Calculated properties

crystal & symmetry & case & theory & remark & result \\
\hline
BiSbSeTe$_2$ & P1, #1 & substitutional Mg impurity at the Bi site (next to 1 Se and 5 Te), sublattice concentration 1/6 & PBE+D3(BJ) & - & substitution energy -0.92 eV \\
SnTe$_4$Zr & P$\bar{3}$m1, #164 & substitutional Bi impurity at the Sn site, sublattice concentration 1/4 & r²SCAN+D3(BJ) & - & density of states within about 0.4 eV of the Fermi energy 0.367 states/eV per atom \\
MgGaAlO4 & Imma & neutral Al vacancy, 28-atom cell & DFT (PBE) & - & net magnetic moment of the simulation cell (spin only) 3 μB; largest local spin magnetic moment μ$_{spin}$ 0.392 μB \\
MoS$_3$Te$_3$W$_2$ & - & sheet & DFT (PBE) & doubtful: the cell and its end members may not have kept one structure & alloy formation energy referenced to the corresponding MoSTe and WSTe sheets -2.873 meV atom⁻¹ \\
Ge$_2$Mn$_6$Si$_3$SnY & P$\bar{6}$m2, #187 & - & r2SCAN meta-GGA & doubtful: it includes the strain energy of another functional's geometry & excess enthalpy over a mechanical mixture of P6/mmm YMn$_6$Sn$_4$Ge$_2$ and P6/mmm YMn$_6$Si$_4$Ge$_2$ 54.74 meV atom⁻¹ \\
SiTi (100) & Cmmm, #65 & 3.7 Å thick film & vdW-DF-cx & doubtful & density of states within about 0.2 eV of the Fermi energy 0.983 states/eV per atom \\
Mo2S3Te & P3m1 & neutral S vacancy (site 2 of 3), 24-atom cell, from the pure elements & DFT (PBEsol) & doubtful: it includes the strain energy of another functional's geometry & defect formation enthalpy ΔH$_f$ 3.41 eV \\
C$_3$Ta$_2$V & I4/mmm, #139 & neutral C-site vacancy (next to 5 Ta and 1 V), pure-element reservoirs, 30-atom supercell & DFT (PBEsol) & - & defect formation enthalpy ΔH$_f$ 0.45 eV \\
ordered CsK$_{0.5}$Rb$_{0.5}$S$_3$ & Cm, #8 & - & DFT (PBEsol) & - & volume 30.3 Å³/atom \\
Pd & - & (10-10) film, about 9 Å thick, with Ru for the outermost Pd & DFT-LDA & - & density of states within about 0.2 eV of the Fermi energy 1.857 states/eV per atom \\
BiSbSnTe$_4$ & - & neutral Sn-site vacancy in a sheet, calculated in a cell of 28 atoms & DFT (PBE) & doubtful: the moment doesn't fit the electron count, so bands are partly filled on this k-mesh & net magnetic moment of the simulation cell (spin only) 1.9 μB; largest local spin magnetic moment μ$_{spin}$ 0.059 μB \\
Bi$_3$SbSe$_3$Te$_3$ & - & sheet & DFT (PBEsol) & doubtful & EA 4.87 eV \\
Al$_3$As$_2$P & Imm2, #44 & - & HSE06@PBE & - & calculated direct band gap 2.295 eV \\
In2CO & P3m1 & (11-20) surface, 5.6 Å film & DFT (PBE) & - & average nearest-neighbor distance 2.158 angstrom; film thickness (nucleus to nucleus) 4.111 angstrom; closest atom–atom distance 2.130 angstrom \\
rock-salt AsY (001) & - & 14.6 Å thick film & DFT (PBEsol) & - & density of states within about 0.2 eV of the Fermi energy 0.106 states/eV per atom \\
GeSiO4 & P21/c & - & r2SCAN meta-GGA & doubtful: it includes the strain energy of another functional's geometry & enthalpy of formation -2.36 eV per atom \\
LaO$_3$Y (11$\bar{2}$0) & P3m1, #156 & 7.6 Å thick film & HSE06@PBE & - & IP 5.36 eV \\
scheelite-type O$_4$SiZr (001) & - & 5.3 Å thick film & PBE+rVV10L & doubtful: it includes the strain energy of another functional's geometry & surface energy σ 1.10 J/m^2 \\
ordered Zr$_{0.5}$Ti$_{0.5}$N & R$\bar{3}$m, #166 & neutral O in an interstitial position, pure-element reservoirs, 28-atom supercell & MACE-MPA-0 (machine-learned potential) & - & defect formation enthalpy ΔH$_f$ 0.20 eV \\
B$_6$Y & Pm$\bar{3}$m, #221 & neutral B-site vacancy, 28-atom cell, B-rich growth conditions & DFT (PBEsol) & - & defect formation enthalpy ΔH$_f$ 2.86 eV \\
ordered Mg$_{0.2}$Hg$_{0.8}$Te & I$\bar{4}$m2, #119 & - & DFT (PBEsol) & - & enthalpy of formation -0.27 eV per atom \\
NiP2O6 & P-31m & - & r2SCAN meta-GGA & not the ground state & net magnetization 0.22 Bohr magnetons per atom \\
NiP$_2$ & - & (001) film, ca. 14 Å thick & r2SCAN meta-GGA & - & EA 4.97 eV \\
LaMnAs & P4/nmm & (100) surface, 6.0 Å film & DFT (PBEsol) & - & density of states within about 0.2 eV of the Fermi energy 0.888 states/eV per atom; spin polarization ratio near the Fermi energy -24.38 %; largest local spin magnetic moment μ$_{spin}$ 1.542 μB \\